- InGaZnO$_4$ (amorphous, low density, 4.75 g/cm³), O atom (bonded to 2 In, 1 Ga and 1 Zn; to 2 In and 1 Zn without the defect; 3.03 Å from the defect) at interstitial H (charge -1; as a hydroxyl; nearest metals Zn at 2.4 Å, In at 2.7 Å, Ga at 3.0 Å, Zn at 3.4 Å and Zn at 4.0 Å): r²SCAN (remark: such values missed their lab check; a learned potential made the glass; metals trap two of the electrons, and in HSE06 such forms are almost never as stable as charge +1; includes a lasting rearrangement of the glass) C_Q(¹⁷O) 3.70 MHz, quadrupolar asymmetry parameter η$_Q$ 0.34